KMgMoCl6 in P-31c by r²SCAN+SOC -> magnetic anisotropy energy (MAE) 0.027 meV per magnetic atom
amorphous Sb0.17Te0.51Se0.32 by r²SCAN with HSE06's shift -> calculated Tauc gap 0.845 eV, real part of the refractive index at 1550 nm 4.017
AgMgIrCl6 in P-31c, 193Ir Mössbauer parameters by r2SCAN -> quadrupole splitting (QS) at the Ir site -0.05 mm/s, principal EFG component Vzz at the Ir site -0.33 ×10²¹ V/m², iridium electric field gradient (EFG) asymmetry parameter 0.00
RhPtAu2Bi6 in P21/c by r²SCAN+rVV10 -> Au NQCC (absolute value) 89.8 MHz, highest Au NQR frequency 49.9 MHz